First-principles data

Within PBEsol, PtCaGeSi2 (space group I4mm, #107) is found to have an elastic constant C33 of 173.4 GPa, an elastic constant C44 of 44.61 GPa, a Drude plasma energy (mean over directions) of 4.437 eV, a Drude plasma energy (in the basal plane) of 4.674 eV, a Drude plasma energy (along c) of 3.920 eV and a resistivity times mean free path, ρλ (mean over directions) of 18.60 10⁻¹⁶ Ω m². Within PET-OMat-S+D3(BJ) (machine-learned potential), Al2Ga2BAs5 (space group R3m, #160) (remark: without LO-TO splitting) is found to have a top optical phonon of 637 cm-1.